Computed values

| crystal | symmetry | case | theory | remark | result |
|---|---|---|---|---|---|
| amorphous In-Ga-Zn-O (In:Ga:Zn = 1:3:2) | - | Ga atom (bonded to 4 O; 3.65 Å from the defect) at interstitial H (charge -1; as a hydroxyl; nearest metals Ga at 2.4 Å, In at 2.7 Å, In at 2.8 Å, Ga at 3.1 Å and Zn at 3.4 Å) | DFT (r2SCAN) | such values missed their lab check; a learned potential made the glass; metals trap two of the electrons, and in HSE06 such forms are almost never as stable as charge +1 | quadrupole coupling C_Q of ⁷¹Ga 14.5 MHz; field-gradient asymmetry η 0.09 |
| a-SiO₂ (4.1 OH/nm²) | - | reaction O-[C4H12NSi]* + Ru(EtCp)(NC4H4) → O-Ru(NC4H4)* + [C4H12NSi]EtCp (Ru(EtCp)(NC4H4) = (ethylcyclopentadienyl)(pyrrolyl)ruthenium) at a full inhibitor layer of bis(dimethylamino)dimethylsilane (bound by SiMe2(NMe2)2 + H* → SiC4H12N* + C2H7N; 2.1 per nm²), 1.45 nm² surface unit cell | HSE06-D3(BJ)//r2SCAN+rVV10 | not checked against measurements; one patch of a glass that a learned potential made; the slab has a lower form | reaction energy (from the separated reactants to the adsorbed products) 2.84 eV; reaction energy (from the separated reactants to the separated products) 3.69 eV |
| adsorbed cyclo-C(CH₂CH₃)(O)CHCHCHCH on the (111) surface of iridium | - | - | r2SCAN+rVV10//rev-vdW-DF2 | the same calculation in rev-vdW-DF2 missed its lab check | formation energy (against CH4(g), H2O(g) and H2(g)) 6.10 eV |
| H:Si₀.₅Ge₀.₅(100)-2×1 (two H per dimer, one on each atom) | - | reaction Si-H* + Zr(NMe2)4 → Si-Zr(NMe2)3* + HNMe2 (ligand exchange on a hydrogen-ended surface), surface cell area 1.22 nm² | r2SCAN+rVV10 | not checked against measurements; one random arrangement of the alloy | adsorption energy before reaction (negative if bound) -0.69 eV; reaction energy (from the separated reactants to the separated products) -0.26 eV; reaction energy (from the separated reactants to the adsorbed products, before desorption) -0.63 eV; desorption energy of the gaseous product 0.36 eV |
| Sb substituting for Si at the coherent interface of C54 TiSi2(001) with O-terminated α-quartz SiO2(0001) | - | substituting for Si 1.3 Å from the interface plane, one solute atom per 0.59 nm², matched at 1:1 surface cells, rotated by 0.1°, SiO2 strained by -2.9% and -3.4%, with a the shortest axis and c the longest | DFT (r2SCAN) | not checked against measurements; an idealized interface, with no sites tried inside the SiO2 | segregation energy from a substitutional site in bulk TiSi2 (negative if bound) -0.38 eV |
| Si-Ge bond breaking by H2O in the water-solvated SiH₂F-GeH₃ cluster model of SiGe | - | pure water, 3 explicit water molecules added, via the associative pathway | ωB97M-V/SMD//B3LYP-D4 | this method missed its lab check; the change with temperature is unreliable; ωB97M-V's barriers for Ge and SiGe are far above those from measured etch rates | Gibbs energy barrier at 80 °C (largest rise from the reactants or any minimum reached first) 78.0 kJ/mol; log10 of the Eyring rate per bond in s⁻¹ (80 °C, in pure water) 1.3; Gibbs energy barrier at 160 °C (largest rise from the reactants or any minimum reached first) 92.3 kJ/mol; log10 of the Eyring rate per bond in s⁻¹ (160 °C, in pure water) 1.8 |
| sphalerite-structure Al₀.₇₅Sc₀.₂₅N:(Ca,Zr) with 4.17 at.% Ca and 4.17 at.% Zr relative to all cations | - | 0 GPa, Al₃₂Sc₁₂Zr₂Ca₂N₄₈ quasirandom supercell, single configuration | r2SCAN+rVV10 | - | effective coordination number of Al 4.0; mean bond length of Al 1.914 Å; effective coordination number of Sc 3.9; mean bond length of Sc 2.067 Å; effective coordination number of Ca 4.0; mean bond length of Ca 2.241 Å |
| substitutional Sb on one Si site 3.2 Å below the Si-terminated Mo₃Si(110) surface | - | - | r2SCAN+rVV10 on rescaled rev-vdW-DF2 geometries | the same calculation in rev-vdW-DF2 missed its lab check on pure metals | substitution energy (Sb taken from gaseous SbH3 minus 3/2 H2, Si returned to solid Si) 0.48 eV |
| Si-O bond breaking by H2O in the water-solvated Si(OH)₃-OSiH₃ cluster model of SiO₂ | - | pure water, 2 explicit water molecules added, via the associative pathway | ωB97M-V/SMD//B3LYP-D4 | this method missed its lab check | Gibbs energy of the reactant complex relative to the separated reactants (25 °C) 12.8 kJ/mol; Gibbs energy of the first transition state relative to the separated reactants (Si-O forms, 25 °C) 54.6 kJ/mol; Gibbs energy of the intermediate relative to the separated reactants (adduct, 25 °C) 53.6 kJ/mol; Gibbs energy of the second transition state relative to the separated reactants (Si-O breaks and 3 H transfers, 25 °C) 95.1 kJ/mol; Gibbs energy of the product complex relative to the separated reactants (25 °C) 29.3 kJ/mol |
| isolated neutral Se–Sb atom pair | - | CM-frame energies, classical scattering off the repulsive wall of the lowest electronic state found | scalar-relativistic LDA | not checked against measurements | momentum-transfer cross section (at 100 eV) 4.84 Å²; momentum-transfer cross section (at 300 eV) 3.07 Å²; momentum-transfer cross section (at 1000 eV) 1.73 Å²; momentum-transfer cross section (at 3000 eV) 0.901 Å² |
| H–Si(100)(2×1) with one Si–H bond per dimer atom | - | - | HSE06 ΔSCF on r2SCAN+rVV10 geometries | - | core-level Si 2p3/2 binding energy (interior line, about 4 Å deep, from the vacuum level, calibrated to one measured line) 103.91 eV |
| slab model of the orthorhombic Pca21 HfO₂ (111) surface (free-standing, 5 cation layers) | - | polar axis [001], 1 added O (peroxo) per side per 45 Å² cell | r2SCAN+rVV10 | not checked against measurements; rough | energy of a triplet state above the singlet 3.1 eV |
| cleavage of the Si–N bond by aqueous F⁻ in the Si(OH)₃-NHBH₂ cluster model of SiBN | - | microsolvated by 3 extra waters, 1 mol/L etchant, associative route | r2SCAN-D4/SMD//B3LYP-D4 | this method missed its lab check; ωB97M-V's Si-N barriers are far below those from measured etch rates | Gibbs energy barrier at 25 °C (largest rise from the reactants or any minimum reached first) 84.0 kJ/mol; log10 of the Eyring rate per bond in s⁻¹ (25 °C, 1 mol/L of etchant) -1.9 |
| elementary step RuCl₂(CO)* + * → RuCl₂* + CO* on Al-terminated RuAl(100) | - | - | r2SCAN+rVV10//rev-vdW-DF2 | this method puts whole depositions too far uphill | reaction energy (each species adsorbed separately) 1.73 eV |
| Cl adsorbed on clean Ru(0001), coverage 4.0 nm⁻² | - | removal of one surface atom as Ru(g), surface unit cell of 0.76 nm² | r2SCAN+rVV10 | not checked against measurements; an upper bound | removal energy (at the easiest site found, with any ligands taken from the surface) 8.25 eV |
| α-gallium nitride | - | Cr_{Ga} defect, isotropic average, defect density 1e20 cm-3, +1 charge state, 2 unpaired spins, electron-phonon scattering not included | r2SCAN + T-matrix and Boltzmann transport | this method missed its lab check on dopants that give free carriers; the defect's scattering is probably a little low; leaves out scattering by the defect's spin or reorientation; the change in the bonds probably reaches beyond the atoms calculated | lattice thermal conductivity at 300 K (with only the defect's force-constant change) 202 W/(m K) |
| the gas-phase reaction Ga(vinyl)3 → GaH(vinyl)2 + C2H2 | - | - | PBE0-D3(BJ) | not checked against measurements | reaction enthalpy at 298 K 187.4 kJ/mol; reaction entropy at 298 K and 1 bar 143 J/(mol K) |
| amorphous InGaZnO4 of low density (4.75 g/cm³) | - | Ga atom (neighbours O at 1.82, 1.83 and 1.88 Å; nearest metal In at 3.12 Å; 1.8 Å from the defect) with the most spin in its sphere at an O vacancy holding one H (charge 0; as H on metal; the missing O was bonded to 2 In and 1 Ga; nearest metals Ga at 1.8 Å, In at 2.2 Å, In at 2.4 Å, Ga at 3.3 Å and Zn at 3.3 Å) | DFT (r2SCAN) | a learned potential made the glass; it may ionize in a larger cell; this form is never the stable one in HSE06 | net s spin on the atom (in its PAW sphere) 0.111 electrons; net p spin on the atom (in its PAW sphere) 0.081 electrons; net d spin on the atom (in its PAW sphere) 0.004 electrons |
| the reaction SiCl4* → SiCl3* + Cl* on Mo(110) | - | - | optB88-vdW//rev-vdW-DF2 | not checked against measurements | reaction energy (each species adsorbed separately) -2.73 eV |
| amorphous In-Ga-Zn-O (In:Ga:Zn = 4:1:1) | - | O atom (neighbours Ga at 1.82 Å (which has 4 O), Zn at 2.07 Å (5 O), In at 2.10 Å (6 O); 2.65 Å from the defect) at interstitial H (charge -1; as H on metal; nearest metals In at 1.7 Å, In at 2.1 Å, In at 3.1 Å, Ga at 3.2 Å and Ga at 3.4 Å) | HSE06 on r2SCAN geometries | such values missed their lab check; a learned potential made the glass; usually not the lowest form at this charge | quadrupole coupling C_Q of ¹⁷O 6.31 MHz; field-gradient asymmetry η 0.21 |
| β-Si₃N₄(0001) with surface densities of 6.0 nm⁻² for NH₂ and 6.0 nm⁻² for NH | - | band of the antisymmetric deformation of CH3 bonded to N (12 modes per cell) at the reacting site after the step N-H* + Hf(NMe2)4 → N-Hf(NMe2)3* + HNMe2, 1.5 nm² supercell | r2SCAN+rVV10 | such values missed their lab check in r2SCAN+rVV10; the product may have lower forms | harmonic wavenumber (intensity-weighted mean) 1478 cm-1; harmonic wavenumber with D in place of H 1065 cm-1 |
| S substituting for Si at the tetragonal MoSi₂(110)/Ta-terminated WC-type TaN(0001) coincidence interface | - | solute coverage 1 atom per 0.71 nm², 4:9 coincidence cell, 0.1° rotation, TaN strained 2.8% and 2.5% | DFT (r2SCAN) | this method missed its lab check; an idealized interface, with no sites tried inside the TaN; the host has moments that may be an artifact; the conductor would break within itself first | Rice-Wang change in the work of separation per solute atom (negative if embrittling) (solute on the TaN fracture surface) -3.75 eV; change in the work of separation per area (solute on the TaN fracture surface) -0.85 J/m² |
| YAG (Y3Al5O12) | Ia-3d | Mg on Y's site | DD-RSH-CAM | - | distance from the Mg atom to its nearest neighbour, O (charge +3) 1.96 Å; displacement of the Mg atom from the lattice site (charge +3) 0.67 Å; distance from the Mg atom to its nearest neighbour, O (charge +2) 2.05 Å; displacement of the Mg atom from the lattice site (charge +2) 0.53 Å; distance from the Mg atom to its nearest neighbour, O (charge +1) 2.13 Å; displacement of the Mg atom from the lattice site (charge +1) 0.44 Å |
| the aqueous conversion of [Zn(C2H2O2S)(H2O)4] (octahedral, singlet, ligand bound by 1 carboxyl O and 1 thiol S) to [Zn(C2H2O2S)(H2O)2] (tetrahedral, singlet, ligand bound by 1 carboxyl O and 1 thiol S) | - | balanced by liquid water; ligand, in any protonation state: thioglycolate | r2SCAN-D4/SMD//B3LYP-D4 with no outer waters | not checked against measurements | standard Gibbs energy change at 25 °C -5.0 kJ/mol |
| gas-phase reaction NbO₂Cl⁻ → NbO₂⁻ + Cl | - | - | ωB97M-V//ωB97X-D3(BJ) | not checked against measurements; spin-contaminated | dissociation energy at 0 K 5.47 eV |
| H-terminated Si(001)-(2×1) with one Ga atom in the nearest equivalent surface site not bonded to the reaction site | - | reaction H* + H* → H2(g) (recombinative desorption) at neighbouring atoms of two dimers in one row (Si-H and Si-H), no H on Ga, 2.36 nm² surface cell | transition-state theory on rev-vdW-DF2//r2SCAN+rVV10 | r2SCAN+rVV10 missed its lab check on barriers | log10 of the rate constant of crossing the barrier in s⁻¹ (400 °C) -1.0; log10 of the rate constant of crossing the barrier in s⁻¹ (600 °C) 2.5; log10 of the rate constant of crossing the barrier in s⁻¹ (800 °C) 4.7; log10 of the rate constant of crossing the barrier in s⁻¹ (1000 °C) 6.2 |
| adlayer of atomic Al on Al-terminated γ-TiAl(110) | - | 1.37 nm² surface supercell | RPBE//rev-vdW-DF2 | not checked against measurements | mean formation energy per adsorbate (0.7 per nm², against Al(s)) 0.30 eV; mean formation energy per adsorbate (8.8 per nm², against Al(s)) -0.11 eV; mean formation energy per adsorbate (11.0 per nm², against Al(s)) -0.10 eV; mean formation energy per adsorbate (17.5 per nm², against Al(s)) -0.10 eV |
| wurtzite-type GaN with lutetium substituted on 8.33% of the cation sites | - | -1% biaxially strained (0001) film, disorder represented by a single Ga₄₄Lu₄N₄₈ SQS, concerted polarization flip through the flat-layered hexagonal structure | DFT-LDA | the same calculation in r2SCAN+rVV10 missed its lab check; real films switch at far lower fields | intrinsic coercive field from the path's steepest slope (forward) 45.4 MV/cm; intrinsic coercive field from the path's steepest slope (backward) 45.4 MV/cm |
| the gas-phase reaction As(NMe2)2 → As(NMe2) + NMe2 | - | - | a collision-limit estimate on r2SCAN-D4//PBE0-D3(BJ) | not checked against measurements; a ground state's spin is unsure | log10 of an upper bound on the high-pressure rate constant in s⁻¹ (200 °C) -5.4; log10 of an upper bound on the high-pressure rate constant in s⁻¹ (300 °C) -1.2; log10 of an upper bound on the high-pressure rate constant in s⁻¹ (400 °C) 1.7 |
| F⁻-induced Ge–H bond scission in the SiGe model cluster Ge(SiH₃)₃–H in water | - | explicit solvation by 3 extra waters, 1 molar etchant, direct channel, not via an adduct | ωB97M-V/SMD//B3LYP-D4 | this method missed its lab check | electronic energy of the reactant complex relative to the separated reactants -23.7 kJ/mol; electronic energy of the first transition state relative to the separated reactants (Ge-F forms, Ge-O forms and Ge-H breaks) 130.6 kJ/mol; electronic energy of the intermediate relative to the separated reactants (with the bond broken and a new group on the center) 120.6 kJ/mol; electronic energy of the second transition state relative to the separated reactants (H transfer) 130.3 kJ/mol; electronic energy of the product complex relative to the separated reactants 15.3 kJ/mol |
| amorphous In-Ga-Zn-O (In:Ga:Zn = 1:1:4) | - | O atom (bonded to 3 In and 1 Zn at 2.08 to 2.27 Å), quenched sample no. 3, free of defects | HSE06 on r2SCAN geometries | such values missed their lab check; a learned potential made the glass; the sign means little, as η is near 1 | quadrupole coupling C_Q of ¹⁷O 2.26 MHz |
| gas-phase dissociation InMe2(SiH3)⁺ → InMe2⁺ + SiH3 | - | - | ωB97M-V//ωB97X-D3(BJ) | not checked against measurements | dissociation energy at 0 K 0.55 eV |